DFT results

With GGA-PBEsol, we obtain for a coherent epitaxial Co film on V(110) (remark: the same calculation in r2SCAN+rVV10 missed its lab check on wetting; a layer relaxed to another structure in this method) an energy change per atom on transferring metal from its unstrained bulk to monolayer 3 of 0.19 eV.

With rev-vdW-DF2, we obtain for a coherent epitaxial Rh film on Ni(110) (remark: the same calculation in r2SCAN+rVV10 missed its lab check on wetting; the program warned about an electronic state) an energy change per atom on transferring metal from its unstrained bulk to monolayer 3 of 0.31 eV.

Calculations on pseudomorphic Ru on bare cubic TaN(100) with r2SCAN+rVV10 (remark: this method missed its lab check on wetting; includes a change of the substrate itself; a form with a torn or sheared substrate is lower; a soft, vacancy-free slab, unlike the real crystal; the slab's layers can slide, which moves energies by 0.2 eV) yield an energy change per atom on transferring metal from its unstrained bulk to monolayer 3 of 0.21 eV.